First-principles data

When a neutral O interstitial in CuS2 in Pa-3 (24-atom cell) is calculated with LDA, the near-Fermi-level density of states (DOS, window half-width ≈ 0.4 eV) is 0.445 states/eV per atom.
We ran r²SCAN on In on the Si site in monoclinic ordered TiSi0.5Ge0.5 in C2/m (25% In) and found that its near-Fermi-level density of states (DOS, window half-width ≈ 0.4 eV) is 0.591 states/eV per atom.